Computed values

Task: estimate the PBEsol on HSE06 geometries result for substitutional Tc on the Al site in corundum (Al2O3) (charge -1, spin 1/2, about C3 symmetry, nucleus: Al with 6 O at 1.87 to 1.98 Å, 2.65 Å from the atom with the most spin).
Answer: quadrupole coupling eQVzz/h of ²⁷Al 2.27 MHz and net spin on the atom (in its Voronoi cell) 0.009 electrons

Task: estimate the r2SCAN on HSE06 geometries result for substitutional vanadium on the Al site in wurtzite AlN (charge 0, spin 1, about C3v symmetry, nucleus: Al with 4 N at 1.88 to 1.90 Å, 3.05 Å from the atom with the most spin, mean of 3 alike).
Answer: quadrupole coupling eQVzz/h of ²⁷Al 1.72 MHz and net spin on the atom (in its Voronoi cell) 0.005 electrons